Simulation summary

At the HSE06 level, La2Zr2O7 (Fd-3m) (+2.4% biaxial strain in the (111) plane) shows a mean electron effective mass of 0.83 electron masses.
According to r2SCAN+D3(BJ), S5 V2 (P2_1/m) has a shortest distance from V to its first shell of neighbours of 2.027 Å and a longest distance from V to its first shell of neighbours of 2.619 Å.
At the r2SCAN level, VNbFe4 (F-43m) (on the lattice of VReFe4) (remark: doubtful: the cells may be in different spin or electronic states, so their differences needn't come from the stated change) shows a density of states within about 0.2 eV of the Fermi level of 0.859 states/eV per atom, a spin polarisation near the Fermi level of 43.92 %, a shear modulus (Hill average) of 109.1 GPa, a Young's modulus (Hill average) of 275.3 GPa, an elastic constant C11 of 318.1 GPa and an elastic constant C12 of 129.9 GPa.
At the SevenNet-0 (machine-learned potential) level, Fe2 Se4 Sr1 (I4/m) (ε_biax = +2.4% in the (001) plane, all other strains zero) shows an energy relative to the unstrained cell of 3.930 meV/atom and a mean in-plane stress, positive in tension of 1.024 GPa.
According to PBEsol, Br2 Cl2 Cr1 K2 (I4/mmm) has a volume of 27.5 Å³ per atom.
At the HSE06 level, Sn3Zn3Se5Te (P3m1) shows a formation energy of -0.45 eV per atom.
According to PBEsol, β-MoGe2 has an elastic Debye temperature of 531.1 K.
At the PBEsol level, Hf8In (I4/mmm) (on the lattice of Ti8In) shows a density of states within about 0.2 eV of the Fermi level of 0.768 states/eV per atom.
According to HSE03, Co1 Ru2 (Cmcm) (constrained to the CoNi2 lattice) has a calculated band gap of 0.00 eV.
At the HSE06 level, Al3 Co1 Ti4 (Cm) (biaxial ε_∥ = -1%, (001) plane) shows a calculated band gap of 0.00 eV.
According to r2SCAN+SOC, Ba4SiGe3 (Cm) has a calculated band gap of 0.00 eV.
According to HSE03, Au4 Mn1 Te4 (I-42m) has a net magnetic moment of 0.46 μB per atom.